DFT-HSE06 run on wurtzite GaN in P63mc, Mn on Ga's site next to O on N's site, charge 0, spin 5/2, about Cs symmetry, nucleus: Ga with 4 N at 1.91 to 1.96 Å, 3.16 Å from the atom with the most spin, mean of 2 alike finished: e²qQ/h for ⁶⁹Ga = -9.30 MHz, asymmetry parameter η = 0.38, net spin within the atom's Voronoi cell = 0.009 electrons, s-projected spin magnetization within the atom's PAW sphere = 0.002 electrons, integrated p spin density inside the atomic PAW sphere = 0.002 electrons, Nd↑ − Nd↓ in the atom's PAW sphere = 0.002 electrons
optB88-vdW on rev-vdW-DF2 geometries run on bare rutile SnO2(110), ordered monolayer of the thiol C11H24S (R-SH → RS* + H*, R = undecyl, H* on a surface anion), molecules packed at 3.11 per nm², 2 to a cell (remark: not checked against measurements; sensitive to the slab's thickness) finished: ΔE_rxn per molecule (vs uncoated surface + gas, negative if favourable) = -3.05 eV